Computed values

When a surface O atom (bonded to H and Si, and to Hf of the adsorbate; 0.1 Å above the adsorbate-free surface's top heavy atom) beside the adsorbed product of the step O-Hf(C5H5)(NMe2)2* + H → O-Hf(C5H5)(NMe2)* + HNMe2 (earlier: HfCp(NMe2)3 binds at O-H and loses NMe2 as HNMe2) on α-cristobalite SiO2(101) with 4.9 Q³ silanols/nm² (coverage = 0.61/nm2) is calculated with HSE06 ΔSCF on r2SCAN+rVV10 geometries (remark: its lab check passed, but had no case like this; the product may have lower forms; less sure, as electrons probably drifted into a level that the hole pulls down), the BE(O 1s) relative to E_vac of the surface prior to adsorption (single-line experimental calibration) is 539.11 eV and the O 1s relative binding energy (substrate line set to zero) is 1.16 eV.

When a surface O atom (bonded to H and 2 Al, and to Hf of the adsorbate; donating an H bond to O; 0.1 Å above the adsorbate-free surface's top heavy atom; one of 2 alike) beside the adsorbed product of the step O-H* + Hf(OtBu)4 → O-Hf(OtBu)3* + tBuOH on hydroxylated α-Al2O3(0001), with 15.3 bridging OH per nm² (coverage 0.73 per nm²) is calculated with HSE06 ΔSCF on r2SCAN+rVV10 geometries (remark: its lab check passed, but had no case like this; the product may have lower forms), the BE(O 1s) relative to E_vac of the surface prior to adsorption (single-line experimental calibration) is 535.77 eV and the O 1s relative binding energy (substrate line set to zero) is 1.62 eV.